| crystal | symmetry | system | functional | remark | surface formation energy [J m-2] |
|---|---|---|---|---|---|
| RuTlF6 | R-3m | (11-20) surface, 3.8 Å film | PBEsol | - | 0.07 |
| trigonal CdZn2S3 (10-10) surface | P31m | 5.8 Å thin film | PET-OMAD-S (machine-learned potential) | - | 0.44 |
| tetragonal Mg3Hg2Se5 (100) surface | I-4m2 | 4.3 Å thin film | r2SCAN+rVV10 | - | 0.41 |
| orthorhombic InAu2Sb (100) surface | Pmmn | 8.7 Å thin film | r2SCAN | doubtful: it includes the strain energy of another functional's geometry | 0.68 |
| monoclinic MgBi2O4 (010) surface | C2/m | 8.4 Å thin film | r2SCAN | - | 0.89 |
| hexagonal Zr2Co3Al (10-10) surface | P6_3/mmc | 13.1 Å thin film | HSE03 | doubtful: it includes the strain energy of another functional's geometry | 2.41 |
| tetragonal Fr5HF4 (100) surface | I4/m | 9.7 Å thin film | HSE12+SOC | doubtful: it includes the strain energy of another functional's geometry | 0.15 |
| rhombohedral SnGeSeTe (010) surface | R3m | 8.3 Å thin film | PBEsol | - | 0.32 |
| tetragonal PtAgCu2 (100) surface | I4/mmm | 8.0 Å thin film | HSE06 | doubtful: it includes the strain energy of another functional's geometry | 1.35 |
| tetragonal MnPdNiGa (100) surface | I-4m2 | 7.6 Å thin film | HISS | doubtful: it includes the strain energy of another functional's geometry | 1.47 |
| rhombohedral Sc4Pd2Al (0001) surface | R-3m | 22.0 Å thin film | rev-vdW-DF2 | doubtful: it includes the strain energy of another functional's geometry | 1.06 |
| orthorhombic CaMgNi2In4 (010) surface | Amm2 | 4.2 Å thin film | r2SCAN+rVV10 | doubtful: it includes the strain energy of another functional's geometry | 1.13 |
| YTiGe | I4/mmm | (100) surface, 6.0 Å film | PBEsol | - | 1.73 |
| monoclinic CaNi2In2 (010) surface | C2/m | 11.9 Å thin film | HSE12s | doubtful: it includes the strain energy of another functional's geometry | 0.99 |
| rhombohedral SrLaAsS (11-20) surface | R3m | 6.5 Å thin film | MACE-MPA-0+D3(BJ) (machine-learned potential) | - | 1.18 |
| orthorhombic Ca3LaGe2 (110) surface | Pmc2_1 | 4.2 Å thin film | HSE06 | doubtful: it includes the strain energy of another functional's geometry | 0.67 |